In the lab, In0.5Ga0.5Sb (alloy, F-43m) shows a band gap of 0.34 eV. G0W0@HSE06 gives CuAu-ordered In₀.₅Ga₀.₅Sb (P4̄m2) (start: HSE06) a least direct gap by G0W0 from HSE06 of 0.49 eV and an excess of the least direct gap over the band gap by G0W0 from HSE06 of 0.00 eV.